At the r²SCAN+U+rVV10 level, monoclinic Fe₂F₅ [#15] shows a ρ_calc of 3.94 g/cm3 and a signed distance to the hull of all other phases (positive above) of 37 meV atom⁻¹.
According to DFT-r2SCAN, DyIn3S6 [I41/amd] (no spin) has a ρ_calc of 4.71 g/cm3. As measured, DyIn3S6 (orthorhombic, Pbam) has a density of 4.67 g/cm³ (directly measured density).
At the r²SCAN+rVV10 level, rhombohedral RbYS₂ [#166] shows a ρ_calc of 3.67 g/cm3, a signed distance to the hull of all other phases (positive above) of -205 meV atom⁻¹ and an atomisation energy per atom of 5.01 eV atom⁻¹.
At the r²SCAN+U+rVV10 level, orthorhombic Ni₄CrCl₁₀ [#58] shows a ρ_calc of 3.65 g/cm3 and a signed distance to the hull of all other phases (positive above) of 65 meV atom⁻¹.